HSE06 predicts that monoclinic Cu₃AgCd₂Sn₂Se₈ (C2, no. 5) (remark: doubtful: it includes the strain energy of another functional's geometry) has an E_mix (ref. Cu₂CdSnSe₄ and Ag₂CdSnSe₄, both I-42m) of 3.628 meV per atom.